[r2SCAN] La2RuPt in P4/mmm, #123: total DOS at the Fermi energy calculated with SOC = 0.27 per eV per atom, cohesive energy E_c including the spin-orbit interaction = 5.36 eV atom⁻¹
[r2SCAN] Ni3Pt13 in Amm2, #38: total DOS at the Fermi energy calculated with SOC = 1.13 per eV per atom, cohesive energy E_c including the spin-orbit interaction = 5.09 eV atom⁻¹